First-principles data

Task: estimate the HSE06-D3(BJ)//r²SCAN+rVV10 result for the reaction BH3(g) → BH2* + H* (dissociative adsorption) at two bonded surface atoms (bare Ge and bare Ge) on otherwise H-terminated Si(110) (1.25 nm² supercell) (remark: r2SCAN+rVV10 missed its lab check on barriers).
Answer: barrier height referenced to the adsorbed state 0.07 eV, ΔE‡ measured from the infinitely separated reactants -1.22 eV and reverse barrier height Eb,rev 0.32 eV

Task: estimate the r²SCAN ΔSCF on r²SCAN+rVV10 geometries result for a C atom (bonded to 2 H and C, and to Ga of the surface) of intact adsorbed C2H4 on bare, unpassivated amorphous InGaZnO₄ (adsorbate coverage of 0.86 per nm²) (remark: not checked against measurements; one small patch, and a learned potential made the glass; a bond of the surface opens).
Answer: C 1s binding energy minus that of C bonded to 2 H and C in gaseous C₂H₄ -1.33 eV, C 1s BE shift due to initial-state effects (ref. C bound to 2 H and C in C₂H₄ vapour) 0.54 eV and final-state contribution to the C 1s core-level shift relative to C bonded to 2 H and C in gas-phase C₂H₄ -1.87 eV

Task: estimate the ωB97X-D3(BJ) result for the transition state of the gas-phase reaction Si(CH3)3(N(CH3)2) + SiH(OSiH3)3 → SiH(CH3)3 + Si(OSiH3)3(N(CH3)2) (singlet path; second reactant: a molecular model of a hydride; surface modeled: silica).
Answer: magnitude of the imaginary wavenumber 170 cm^-1, Si–Si distance (additional bond between the reactants) 2.85 Å, Mayer bond order of the additional Si–Si bond between the two reactants 0.13 and total Hirshfeld charge of the reactant 1 fragment 0.16 e

Task: estimate the r²SCAN+rVV10//rev-vdW-DF2 result for the reaction tmeda* → CH3N(CH2)CH2CH2N(CH3)CH3* + H* on Ni/Si-terminated NiSi(111) (tmeda: tetramethylethylenediamine) (remark: not checked against measurements).
Answer: reaction energy relative to isolated adsorbed species, without coadsorbate interactions -0.50 eV